Compound	Case	Theory	Remark	Result
NH₂- and H-covered (10-10) face of AlN (one NH₂ on each topmost aluminum, one H on each topmost nitrogen)	etch step *Al + *NH2 + HF(g) + NH3(g) → *Al-F + NH3(g) + NH3(g) (HF turning NH2 into NH3, with NH3 as the proton's relay), simulation box with 0.93 nm² in-plane area	RPBE//r2SCAN+rVV10	not checked against measurements	E(slab with both reactants co-adsorbed) − E(slab) − ΣE(isolated molecules) -0.40 eV; energy of the separated products relative to the separated reactants -1.56 eV; energy of the adsorbed products relative to the separated reactants -0.41 eV
Ge(111), with one H on each top Ge atom	etch step (*Ge)SiBr3 + HF(g) + H2O(g) → *GeH + H2O(g) + SiBr3F(g) (HF breaking the last Si-Ge back bond, with H2O as the proton's relay), 1.25 nm² cell	HSE06-D3(BJ)//r2SCAN+rVV10 with a ωB97M-V cluster correction	not checked against measurements	E(slab with both reactants co-adsorbed) − E(slab) − ΣE(isolated molecules) -0.72 eV; energy of the separated products relative to the separated reactants -0.54 eV; energy of the adsorbed products relative to the separated reactants -1.09 eV; desorption energy E_des of both gas-phase products 0.55 eV
amorphous SiO₂ with an OH coverage of 4.1 nm⁻²	etch step (*O)2Si(OH)2 + HF(g) + HF(g) → (*O)SiF(OH)2 + *OH + HF(g) (HF breaking the Si-O back bond, with a second HF as the proton's relay), initial first coordination shell of one Si: four O neighbors at 1.60, 1.63, 1.64, 1.64 Å, in-plane cell area 1.45 nm²	RPBE//r2SCAN+rVV10	not checked against measurements; one patch of a glass that a learned potential made; one site of one small amorphous model; the surface is metastable, as it has a lower form	initial-state coadsorption energy E_coads for both molecules (negative values indicate binding) -0.56 eV; net reaction energy including product desorption, relative to the separated reactants -0.51 eV; ΔE_rxn (separated reactants → separated products, most favourable site found) -0.79 eV; reaction energy before product desorption, relative to the separated reactants -0.43 eV
β-Si₃N₄(0001) with respective NH₂ and NH surface densities of 6.0 and 6.0 nm⁻²	reaction N-Zr(C5H5)(NMe2)2* + NH3 + NH3 → N-Zr(C5H5)(NH2)(NMe2)* + HNMe2 + NH3 (co-reactant's ligand exchange; following N-H* + ZrCp(NMe2)3 → N-Zr(C5H5)(NMe2)2* + HNMe2; the grafted Zr is bonded to one NH of the surface), simulation box cross-sectional area: 1.50 nm2	HSE06-D3(BJ)//r2SCAN+rVV10 with a ωB97M-V cluster correction	not checked against measurements	binding energy of both co-adsorbed molecules before reaction, negative if bound -0.67 eV; energy of the separated products relative to the separated reactants 0.18 eV; ΔE (separated reactants → adsorbed products, before desorption) -0.40 eV; desorption energy of the two gas-phase products 0.58 eV
amorphous Si₂N₂O with NH₂, OH and NH surface densities of 1.7, 3.4 and 3.4 nm⁻², respectively	etch step (*N)(*O)2SiF + HF(g) + H2O(g) → (*N)(*O)SiF2 + *OH + H2O(g) (HF breaking the Si-O back bond, with H2O as the proton's relay), Si bound before reaction to one F (1.59 Å), two O (1.62 and 1.62 Å) and one N (1.70 Å), of which the 1.62 Å bond breaks, 1.18 nm² in-plane cell	r2SCAN+rVV10	not checked against measurements; one patch of a glass that a learned potential made; one site of one small amorphous model; the surface is metastable, as it has a lower form	E(slab with both reactants co-adsorbed) − E(slab) − ΣE(isolated molecules) -1.56 eV; reaction energy ΔE at the most favourable site found (isolated reactants to isolated products) -0.51 eV
monoclinic HfO₂(001) with 7.6 bridging OH nm⁻²	etch step *Hf + *OH + HF(g) + NH3(g) → *Hf-F + H2O(g) + NH3(g) (HF turning OH into H2O, with NH3 as the proton's relay), periodic surface cell, 1.06 nm² in area	HSE06-D3(BJ)//r2SCAN+rVV10	not checked against measurements	initial-state coadsorption energy E_coads for both molecules (negative values indicate binding) -1.26 eV; net reaction energy including product desorption, relative to the separated reactants 0.48 eV; ΔE_rxn (separated reactants → separated products, most favourable site found) -0.40 eV
OH/H-terminated Si₀.₅Ge₀.₅(100) (OH on Si and H on Ge in each dimer, alternating sides of the row)	etch step (*Ge)2(*GeH)Si(OH) + H2O(g) + H2O(g) → (*Ge)2Si(OH)2 + *GeH2 + H2O(g) (H2O breaking the Si-Ge dimer bond, with a second H2O as the proton's relay), Si site, starting coordination 1 O (1.66 Å) + 3 Ge (2.39, 2.39, 2.46 Å), rupture of the 2.46 Å bond, lateral cell area 1.22 nm²	HSE06-D3(BJ)//r2SCAN+rVV10	not checked against measurements; one random arrangement of the alloy	E(slab with both reactants co-adsorbed) − E(slab) − ΣE(isolated molecules) -1.26 eV; energy of the separated products relative to the separated reactants -0.86 eV; reaction energy ΔE at the most favourable site found (isolated reactants to isolated products) -0.92 eV; energy of the adsorbed products relative to the separated reactants -1.18 eV; energy required to desorb the volatile reaction product 0.31 eV
zb-ZnS(110) with 1 ML H₂S (one per top Zn), a third of the H₂S dissociated to SH + H	etch step *Zn + *SH + HF(g) + NH3(g) → *Zn-F + H2S(g) + NH3(g) (HF turning SH into H2S, with NH3 as the proton's relay), periodic surface cell, 1.22 nm² in area	rev-vdW-DF2//r2SCAN+rVV10	not checked against measurements	initial-state coadsorption energy E_coads for both molecules (negative values indicate binding) -1.26 eV; net reaction energy including product desorption, relative to the separated reactants 0.08 eV